r²SCAN run on NbFeNiIr (Pmmm) finished: site moments (Nb) = -0.45 μB, site moments (Fe) = 2.46 μB, site moments (Ni) = 0.03 μB, site moments (Ir) = 0.11 μB
r²SCAN run on CrRuV2 (P4/mmm) finished: site moments (V) = 1.02 μB, site moments (Cr) = -1.76 μB, site moments (Ru) = -0.39 μB
r2SCAN+U+rVV10 run on BrCl4RbV (C2/m) finished: site moments (V) = 0.94 μB
r2SCAN+rVV10 run on Br7Np2Rb (Cmmm) finished: site moments (Np) = 3.76 μB
r²SCAN run on O5PaRb4 (I4) finished: site moments (Pa) = 0.07 μB
r2SCAN+rVV10 run on C11H17CoNO7S2 (C2/c) finished: site moments (N) = 0.04 μB, site moments (Co) = 2.53 μB
r2SCAN+U run on CoCrO12V4 (P1) finished: site moments (Co) = -2.55 μB, site moments (Cr) = 2.42 μB
r2SCAN+rVV10 run on HgI6MgU (P312) finished: site moments (U) = 2.10 μB, site moments (I) = -0.03 μB